Simulation summary

[r2SCAN (on a learned potential's structures, which DFT didn't relax again where its forces were small, with any size correction from that potential's own relaxations)] wurtz-stannite Cu₂MgSiSe₄, ion: Cu, by: vacancy, directions: 1: Cu vacancy migration barrier along the lowest-energy path = 0.84 eV